Calculations on the reaction [C4H9S]* + Mo(MeCp)(CO)2(NO) → MeCp* + [C4H9S]Mo(CO)2(NO) (Mo(MeCp)(CO)2(NO) = dicarbonyl(methylcyclopentadienyl)(nitrosyl)molybdenum) at a full inhibitor layer of butanethiol (bound by BuSH → C4H9S* + ½ H2; 6.1 per nm²), less one molecule per cell, on clean (110) surface of tungsten (1.48 nm² supercell) with optB88-vdW//r2SCAN+rVV10 (remark: not checked against measurements; from a constrained structure, not a true saddle; the reference layer relaxed to a lower form) yield a transition-state energy (relative to the separated reactants) of 2.61 eV and an activation barrier (from the adsorbed state) of 3.45 eV.
With r2SCAN+rVV10, we obtain for the reaction HfCl4 → HfCl3* + Cl* at a full inhibitor layer of diethyl disulfide (bound by Et2S2 → 2 C2H5S*; 2.7 per nm²), less one molecule per cell, on bare Cu(111) (1.48 nm² cell) (remark: not checked against measurements; the inhibitors move aside, over an unknown barrier; the reference layer relaxed to a lower form) a transition-state energy (relative to the separated reactants) of -1.48 eV, an activation barrier (from the adsorbed state) of 0.31 eV, a shift of the transition-state energy by the inhibitor (inhibited less uninhibited surface, each at its best site) of -0.37 eV and a reaction energy (from the separated reactants to the adsorbed products) of -1.91 eV.
With HSE06-D3(BJ)//r2SCAN+rVV10, we obtain for the reaction O-H* + Y(MeCp)3 → O-Y(MeCp)2* + MeCpH (Y(MeCp)3 = tris(methylcyclopentadienyl)yttrium) at a full inhibitor layer of aniline (bound by aniline + OH* → C6H6N* + H2O; 4.2 per nm²), less one molecule per cell, on amorphous HfO2 with 6.7 OH per nm² (1.19 nm² cell) (remark: not checked against measurements; a surface atom is drawn up, over an unknown barrier; an unconfirmed saddle; one patch of a glass that a learned potential made) a transition-state energy (relative to the separated reactants) of 1.62 eV, an activation barrier (from the adsorbed state) of 2.64 eV and a shift of the transition-state energy by the inhibitor (inhibited less uninhibited surface, each at its best site) of 2.66 eV.
With r2SCAN+rVV10, we obtain for the reaction MoO2Cl2 → MoO2Cl* + Cl* at a full inhibitor layer of (dimethylamino)trimethylsilane (bound by SiMe3(NMe2) → SiC5H14N* + ½ H2; 2.2 per nm²) on clean (10-10) surface of ruthenium (0.92 nm² supercell) (remark: not checked against measurements; r2SCAN+rVV10's magnetism here may be an artefact) a transition-state energy (relative to the separated reactants) of -3.55 eV, an activation barrier (from the adsorbed state) of 0.28 eV and a reaction energy (from the separated reactants to the adsorbed products) of -3.84 eV.
With r2SCAN+rVV10, we obtain for the reaction Ru(tmm)(CO)3 → Ru(tmm)(CO)2* + CO (Ru(tmm)(CO)3 = tricarbonyl(trimethylenemethane)ruthenium) at a full inhibitor layer of octylphosphonic acid (bound by OctPO3H2 + OH* → PC8H18O3* + H2O; 4.1 per nm²), less one molecule per cell, on a-SiO2 (4.1 OH/nm²) (1.45 nm² supercell) (remark: not checked against measurements; a higher saddle may lie on the way; from a constrained structure, not a true saddle; one patch of a glass that a learned potential made; the reference layer relaxed to a lower form; the slab has a lower form) a transition-state energy (relative to the separated reactants) of 1.82 eV, an activation barrier (from the adsorbed state) of 2.39 eV and a shift of the transition-state energy by the inhibitor (inhibited less uninhibited surface, each at its best site) of 0.79 eV.
With optB88-vdW//r2SCAN+rVV10, we obtain for the reaction [C6H5N]H* + Mn(iPr-amd)2 → [C6H5N]Mn(iPr-amd)* + HiPr-amd (Mn(iPr-amd)2 = bis(N,N'-diisopropylacetamidinato)manganese) at a full inhibitor layer of aniline (bound by aniline → C6H6N* + ½ H2; 4.5 per nm²) on clean TiN (100) facet (1.78 nm² supercell) (remark: not checked against measurements; a structure isn't fully relaxed; from a constrained structure, not a true saddle) a transition-state energy (relative to the separated reactants) of 4.31 eV and an activation barrier (from the adsorbed state) of 5.30 eV.